DFT results

We ran r2SCAN+rVV10 with HSE06 band edges on SrGeO3(10-1) grown on AlF3(01-12) and found that its Ev(SrGeO3) - Ev(AlF3) is 3.86 eV and its Ec(SrGeO3) - Ec(AlF3) is -1.62 eV.
When MoO3(100) grown on NaTmS2(10-11) is calculated with r2SCAN+rVV10 with HSE06 band edges (remark: 4f levels left out), the Ev(MoO3) - Ev(NaTmS2) is -2.77 eV and the Ec(MoO3) - Ec(NaTmS2) is -2.73 eV.
We ran r2SCAN+rVV10 with HSE06 band edges on MgB7(011) grown on Ba2ZnN2(110) and found that its Ev(MgB7) - Ev(Ba2ZnN2) is 0.277 eV and its Ec(MgB7) - Ec(Ba2ZnN2) is 1.25 eV.
We ran r2SCAN+rVV10 with HSE06 band edges on LaYO3(100) grown on Ag2SeO4(011) and found that its Ev(LaYO3) - Ev(Ag2SeO4) is 0.379 eV and its Ec(LaYO3) - Ec(Ag2SeO4) is 4.70 eV.
When SrMoO4(112) grown on Ca2Si(001) is calculated with r2SCAN+rVV10 with HSE06 band edges, the Ev(SrMoO4) - Ev(Ca2Si) is -4.93 eV and the Ec(SrMoO4) - Ec(Ca2Si) is -0.429 eV.
When ZnAl2O4(111) grown on WSe2(0001) is calculated with r2SCAN+rVV10 with HSE06 band edges, the Ev(ZnAl2O4) - Ev(WSe2) is -0.333 eV and the Ec(ZnAl2O4) - Ec(WSe2) is 4.29 eV.
When BaGeO3(001) grown on MgF2(101) is calculated with r2SCAN+rVV10 with HSE06 band edges, the Ev(BaGeO3) - Ev(MgF2) is 2.21 eV and the Ec(BaGeO3) - Ec(MgF2) is -1.92 eV.
We ran r2SCAN+rVV10 with HSE06 band edges on Ca2Ga2O5(010) grown on rhombohedral Al2O3(01-12) and found that its Ev(Ca2Ga2O5) - Ev(Al2O3) is 0.548 eV and its Ec(Ca2Ga2O5) - Ec(Al2O3) is -3.64 eV.